Simulation summary

Crystal & Case & Method & Remark & (+1/0) charge transition level above the VBM of In$_{0.5}$Ga$_{0.5}$As [eV] & (0/-1) charge transition level above the VBM of In$_{0.5}$Ga$_{0.5}$As [eV] \\
\hline
an As vacancy near the interface of Al2O3 on In0.5Ga0.5As(110) & 3.1 Å into the In0.5Ga0.5As from interface 1, the upper (110) face of In0.5Ga0.5As against Al2O3, at a site bonded to 2 Ga + 2 In & HISS & one site in one model; includes a wider rearrangement of the stack; not converged with the cell's size; the same calculation in HSE06 missed its lab check & 0.66 & 0.71 \\